DFT results

Task: estimate the DFT-r2SCAN result for the (103) surface of LaCo2B2 (space group I4/mmm) (ending in Co over LaB2).
Answer: outward relaxation of surface Co atoms relative to the slab center -0.25 angstrom

Task: estimate the DFT-r2SCAN result for the (02-21) surface of rhombohedral KIrF6 (potassium hexafluoroiridate(V)) (space group R-3) (F termination above a half-occupied layer of K and F).
Answer: outward relaxation of surface F atoms relative to the slab center 0.06 angstrom

Task: estimate the DFT-r2SCAN result for the (011) surface of SbO2 (space group Pnna) (ending in 0.5 O (out of 2 O) over half a plane of Sb, 1.5 O (out of 2 O) and Sb).
Answer: outward relaxation of surface O atoms relative to the slab center 0.69 angstrom

Task: estimate the r²SCAN+rVV10 result for the (01-111) surface of rhombohedral Sb2Te3 (space group R-3m) (ending in Te (out of SbTe) over Sb (out of SbTe) and Te).
Answer: outward relaxation of surface Te atoms relative to the slab center -0.07 angstrom

Task: estimate the DFT-r2SCAN result for delta-strontium metasilicate(0 1 1) surface (O termination above Sr).
Answer: outward relaxation of surface O atoms relative to the slab center 0.03 angstrom

Task: estimate the DFT-r2SCAN result for the (010) surface of La4As2O3S6 (space group Iba2) (ending in half a plane of O over LaS).
Answer: outward relaxation of surface O atoms relative to the slab center -0.28 angstrom

Task: estimate the DFT-r2SCAN result for the (101) surface of Ag2CdGeS4 (space group I-42m) (ending in half a plane of Cd over S).
Answer: outward relaxation of surface Cd atoms relative to the slab center -1.29 angstrom

Q: What does r²SCAN+U give for monoclinic VP2O7(0 0 1) surface (space group P21) (O (out of PO2) termination above PO (out of PO2) and O)?
A: The outward relaxation of surface O atoms relative to the slab center is 0.08 angstrom.

Q: What does DFT-r2SCAN give for the (100) surface of Cu2SiSe3 (space group Cmc21) (ending in CuSe over SiSe)?
A: The outward relaxation of surface Cu atoms relative to the slab center is -0.64 angstrom and the outward relaxation of surface Se atoms relative to the slab center is 0.07 angstrom.

Task: estimate the r²SCAN+rVV10 result for the (105) surface of La5AuSe4 (space group Immm) (ending in La5AuSe4 over La5AuSe4).
Answer: outward relaxation of surface La atoms relative to the slab center -0.13 angstrom, outward relaxation of surface Se atoms relative to the slab center 0.14 angstrom and outward relaxation of surface Au atoms relative to the slab center -0.10 angstrom

Task: estimate the DFT-r2SCAN result for orthorhombic CuGa2O(SeO3)3(0 1 0) surface (space group Pmna) (a half-occupied layer of O termination above Se, Ga, 2 O, a half-occupied layer of O and O).
Answer: outward relaxation of surface O atoms relative to the slab center -0.25 angstrom

Q: What does DFT-r2SCAN give for monoclinic Sc6S5(1 3 1) surface (space group C2/m) (Sc6S5 termination above Sc6S5)?
A: The outward relaxation of surface S atoms relative to the slab center is 0.19 angstrom.

Q: What does DFT-r2SCAN give for monoclinic Sc2NiGeSi(2 0 -1) surface (space group C2/m) (Sc termination above Si)?
A: The outward relaxation of surface Sc atoms relative to the slab center is -0.19 angstrom.

Q: What does r²SCAN+rVV10 give for the (0 0 1) surface of triclinic C6H5K2NaO7 (sodium dipotassium citrate) (space group P-1) (H termination above O)?
A: The outward relaxation of surface H atoms relative to the slab center is -0.01 angstrom.

Q: What does DFT-r2SCAN give for the (10-10) surface of ErPdTl (space group P-62m) (ending in half a plane of ErPdTl over Tl)?
A: The outward relaxation of surface Pd atoms relative to the slab center is -0.28 angstrom, the outward relaxation of surface Tl atoms relative to the slab center is 0.27 angstrom and the outward relaxation of surface Er atoms relative to the slab center is -0.46 angstrom.

Q: What does DFT-r2SCAN give for orthorhombic Ga2GeO5(1 1 0) surface (space group Pnnm) (2 O termination above a half-occupied layer of Ga2Ge2O2 and O)?
A: The outward relaxation of surface O atoms relative to the slab center is -0.09 angstrom.

Q: What does DFT-r2SCAN give for monoclinic Y4C7(0 0 1) surface (space group P21/c) (Y termination above Y)?
A: The outward relaxation of surface Y atoms relative to the slab center is -0.21 angstrom.

Q: What does DFT-r2SCAN give for tetragonal Li2Sr3(1 0 1) surface (space group P42/mnm) (Li termination above Sr)?
A: The outward relaxation of surface Li atoms relative to the slab center is -0.17 angstrom.

Q: What does r²SCAN+U give for beta-BaV2(P2O7)2(0 0 1) surface (O termination above PO)?
A: The outward relaxation of surface O atoms relative to the slab center is -0.01 angstrom.

Task: estimate the DFT-r2SCAN result for tetragonal LaInO(1 0 0) surface (space group P4/nmm) (a half-occupied layer of LaInO termination above LaInO).
Answer: outward relaxation of surface La atoms relative to the slab center -0.20 angstrom, outward relaxation of surface In atoms relative to the slab center -0.81 angstrom and outward relaxation of surface O atoms relative to the slab center -0.03 angstrom

Q: What does DFT-r2SCAN give for orthorhombic CaBi2O5(0 0 1) surface (space group Cmcm) (a half-occupied layer of CaO termination above O)?
A: The outward relaxation of surface Ca atoms relative to the slab center is -0.35 angstrom and the outward relaxation of surface O atoms relative to the slab center is -0.48 angstrom.

Q: What does DFT-r2SCAN give for rhombohedral ordered Ga0.5Al1.5O3(10-11) surface (space group R-3) (GaO termination above O)?
A: The outward relaxation of surface Ga atoms relative to the slab center is -0.25 angstrom and the outward relaxation of surface O atoms relative to the slab center is -0.02 angstrom.

Task: estimate the DFT-r2SCAN result for the (0 0 1) surface of orthorhombic BiMnO3 (bismuth manganite) (space group Pnma) (2 O termination above O).
Answer: outward relaxation of surface O atoms relative to the slab center -0.21 angstrom

Task: estimate the r²SCAN+rVV10 result for the (0 2 1) surface of orthorhombic HfTe5 (hafnium pentatelluride) (space group Cmcm) (a half-occupied layer of Te termination above a half-occupied layer of Te and Te).
Answer: outward relaxation of surface Te atoms relative to the slab center -0.25 angstrom